First-principles data

CuNiSb (P4/nmm) | DFT (LDA) | near-Fermi-level density of states (DOS, window half-width ≈ 0.2 eV) 0.610 states/eV per atom
CoIrRu₂Sc₂ (C2/m) | MACE-MPA-0 (machine-learned potential) | compression modulus 185 GPa
AgBr₃INa₃ (Cm) | DFT (r2SCAN) | V/N 35.6 A^3/atom
NiV (P2₁/m), +0.8% axial strain in the [010] direction | OFR2 | near-Fermi-level density of states (DOS, window half-width ≈ 0.2 eV) 1.215 states/eV per atom | Fermi-surface average of v_F 2.497 10⁵ m/s | strain energy per atom 0.810 meV atom⁻¹ | uniaxial stress (+ tensile, − compressive) 2.498 GPa
BeMn₃O₆ (R3) | DFT-PBEsol | modulus of rigidity (Hill average) 89.95 GPa | Young's modulus (Voigt–Reuss–Hill average) 217.2 GPa | C11 330.4 GPa | C12 80.27 GPa | C13 48.85 GPa | C33 165.7 GPa
C₆PbSi₅ (P31m) | PBEsol+D3 | calculated bandgap 2.03 eV
Cd₂GeSc (P4/mmm) | hybrid DFT (HSE06) | lowest zone-center optical phonon frequency (negative if imaginary) 71.47 cm-1
Al₅As₂Bi₃ (R3m), fixed Al₅As₂Sb₃ cell | GW (G0W0 from HSE06) | calculated bandgap 0.89 eV